Simulation summary

We ran PBEsol on orthorhombic Pt4NiCo3Fe4 (Imm2) and found that its total magnetic moment per atom is 1.54 μB per atom.
We ran vdW-DF2 on tetragonal AlGa4Fe (I4/mcm) and found that its total magnetic moment per atom is 0.20 μB per atom.
When trigonal AlCoRhRu (P3m1) is calculated with r2SCAN, the total magnetic moment per atom is 0.71 μB per atom.
We ran PBEsol on triclinic Ni3Co3FeHf2 (P1) and found that its total magnetic moment per atom is 0.53 μB per atom.
When tetragonal NdTe2 (P4/nmm) is calculated with HSE06, the total magnetic moment per atom is 1.04 μB per atom.
We ran PBEsol on orthorhombic NiTbMg(110) (Cmcm) (10.4 Å slab) and found that its total magnetic moment per atom is 2.03 μB per atom.
We ran r2SCAN on D019 Fe3Ge(10-10) (4.4 Å slab) and found that its total magnetic moment per atom is 1.91 μB per atom.
We ran PBEsol on tetragonal InNi8(110) (I4/mmm) (10.7 Å slab) and found that its total magnetic moment per atom is 0.41 μB per atom.
When Mn2FePdNi2 (P4mm) is calculated with r²SCAN+rVV10, the total magnetic moment per atom is 2.14 μB per atom.
We ran HSE06 on K2NaCrF6 (Fm-3m) and found that its total magnetic moment per atom is 0.30 μB per atom.
We ran r2SCAN on Fe2CoAl (F-43m) and found that its total magnetic moment per atom is 1.53 μB per atom.
When Nb2Fe (I4/mmm) is calculated with vdW-DF-C09, the total magnetic moment per atom is 0.26 μB per atom.